Simulation summary

Tl2HfCl6 (R-3) by HSE → theoretical minimum direct band gap 5.17 eV
NaRuO4 (I41/a) by HSE → theoretical minimum direct band gap 1.80 eV
KLiO (Cmce) by HSE → theoretical minimum direct band gap 3.07 eV
reidite-type HfSiO4 by HSE → theoretical minimum direct band gap 6.89 eV
TlTaO3 (P4/nmm) by r²SCAN → theoretical minimum direct band gap 1.32 eV
CsTmS2 (P63/mmc) by HSE (remark: 4f levels left out) → theoretical minimum direct band gap 3.87 eV
BaTi2O5 (Pnma) by HSE → theoretical minimum direct band gap 4.72 eV
In7Te10 (R32) by HSE → theoretical minimum direct band gap 1.73 eV
MgI2·2H2O (C2/m) by HSE → theoretical minimum direct band gap 4.94 eV
Na2Ca3AgAs3 (Amm2) by HSE → theoretical minimum direct band gap 1.15 eV, volumetric mass density 3.93 g/cc, energy above the convex hull of competing phases 2 meV per atom
Li2Al3O4N (R-3m) by HSE → theoretical minimum direct band gap 6.23 eV
Tl3ScF6 (R-3) by HSE → theoretical minimum direct band gap 5.41 eV